| compound | symmetry | case | method | remark | result |
|---|---|---|---|---|---|
| Si<sub>2</sub>GeN<sub>4</sub> | #11 | uniaxial [010] strain of +2%, laterally clamped | PET-OMAD-S+D3(BJ) (machine-learned potential) | - | energy relative to the unstrained cell 6.341 meV/atom; uniaxial stress, positive in tension 9.089 GPa |
| Ga<sub>3</sub>InSe<sub>2</sub>S<sub>2</sub> | #156 | under uniaxial strain of -3% in the [1-100] direction | PBE+D3(BJ) | - | energy relative to the unstrained cell 5.739 meV/atom; uniaxial stress, positive in tension -2.540 GPa |
| Al<sub>2</sub>NP | #156 | (0001)-plane biaxial strain: +2% | LDA | - | energy relative to the unstrained cell 7.985 meV/atom; mean in-plane stress, positive in tension 4.492 GPa |
| ZrHfSiO6 | P2 | +4.5% uniaxial strain along [010] | CHGNet 0.3.0+D3(BJ) (machine-learned potential) | - | energy relative to the unstrained cell 3.927 meV/atom; uniaxial stress, positive in tension 1.418 GPa |
| CuAu-ordered GaInSb<sub>2</sub> | #115 | (001)-plane biaxial strain: -2% | LDA | - | energy relative to the unstrained cell 6.000 meV/atom; mean in-plane stress, positive in tension -1.613 GPa |
| MoWTe<sub>4</sub> | - | atomically thin sheet, biaxially strained in plane by -1.5% | SevenNet-l3i5 (machine-learned potential) | - | energy relative to the unstrained cell 4.433 meV/atom; mean in-plane stress, positive in tension -1.348 N/m |
| InGaAl2O6 | Cm | +0.75% biaxial strain in the (010) plane | PBEsol | - | energy relative to the unstrained cell 1.124 meV/atom; mean in-plane stress, positive in tension 2.513 GPa |
| Zr5Sn3Se | P63/mcm | +0.8% biaxial strain in the (0001) plane | PET-OMAD-S (machine-learned potential) | - | energy relative to the unstrained cell 1.996 meV/atom; mean in-plane stress, positive in tension 1.883 GPa |
| Cu<sub>2</sub>AgNi | #119 | under uniaxial strain of +2.4% in the [110] direction | EAM (force field) | - | energy relative to the unstrained cell 1.002 meV/atom; uniaxial stress, positive in tension 0.832 GPa |
| Co2Au3In3 | P3m1 | -1.5% uniaxial strain along [0001] | LDA | doubtful | energy relative to the unstrained cell 0.397 meV/atom |
| silica | #180 | biaxially strained by +2% in the (0001) plane, cell otherwise fixed | PBE | - | energy relative to the unstrained cell 9.164 meV/atom; mean in-plane stress, positive in tension 5.426 GPa |
| L10 AgAu | - | (100)-plane biaxial strain: +1% | SevenNet-l3i5 (machine-learned potential) | - | energy relative to the unstrained cell 1.145 meV/atom; mean in-plane stress, positive in tension 1.042 GPa |
| wurtzite gallium nitride | #186 | (11-20)-plane biaxial strain: -3% | MACE-MPA-0+D3(BJ) (machine-learned potential) | - | energy relative to the unstrained cell 22.23 meV/atom; mean in-plane stress, positive in tension -10.41 GPa |
| La2YLuO6 | Pm | -1% uniaxial strain along [001] | MACE-MPA-0+D3(BJ) (machine-learned potential) | - | energy relative to the unstrained cell 0.411 meV/atom; uniaxial stress, positive in tension -0.933 GPa |
| Ni<sub>3</sub>Co<sub>3</sub>FeMn | #166 | (0001)-plane biaxial strain: +1.6% | SevenNet-0 (machine-learned potential) | - | energy relative to the unstrained cell 4.768 meV/atom; mean in-plane stress, positive in tension 4.189 GPa |
| NbW2MoSi8 | Cmmm | -1.5% biaxial strain in the (100) plane | r2SCAN | - | energy relative to the unstrained cell 11.43 meV/atom; mean in-plane stress, positive in tension -9.180 GPa |
| SrHfSb2Te2 | P4mm | -0.75% biaxial strain in the (100) plane | PET-OMAD-S+D3(BJ) (machine-learned potential) | - | energy relative to the unstrained cell 0.719 meV/atom; mean in-plane stress, positive in tension -0.542 GPa |
| Mo<sub>3</sub>WN<sub>2</sub> | #8 | (001)-plane biaxial strain: -3% | PET-OMAD-S (machine-learned potential) | - | energy relative to the unstrained cell 31.31 meV/atom; mean in-plane stress, positive in tension -14.59 GPa |
| Sn<sub>4</sub>SiGe<sub>5</sub> | #44 | under uniaxial strain of +3% in the [010] direction | GFN1-xTB (tight binding) | - | energy relative to the unstrained cell 3.495 meV/atom; uniaxial stress, positive in tension 1.296 GPa |
| cobalt tantalate | #12 | biaxially strained by -2.4% in the (001) plane, cell otherwise fixed | CHGNet 0.3.0 (machine-learned potential) | - | energy relative to the unstrained cell 11.57 meV/atom; mean in-plane stress, positive in tension -6.284 GPa |
| Hf2MoN3 | P-3m1 | +2.4% biaxial strain in the (0001) plane | PBE | doubtful | energy relative to the unstrained cell 12.12 meV/atom |
| wurtzite InN | P63mc | +3% biaxial strain in the (0001) plane, other dimensions held | PBE | - | energy relative to the unstrained cell 23.69 meV/atom; mean in-plane stress, positive in tension 7.589 GPa |
| MoW<sub>3</sub>S<sub>3</sub>Se<sub>5</sub> | #8 | biaxially strained by +1.6% in the (100) plane, cell otherwise fixed | PET-OMAD-S+D3(BJ) (machine-learned potential) | - | energy relative to the unstrained cell 7.877 meV/atom; mean in-plane stress, positive in tension 4.275 GPa |
| VFeBr6 | - | sheet, -0.8% biaxial strain in its plane | SevenNet-l3i5 (machine-learned potential) | not the ground state | energy relative to the unstrained cell 0.538 meV/atom; mean in-plane stress, positive in tension -0.238 N/m |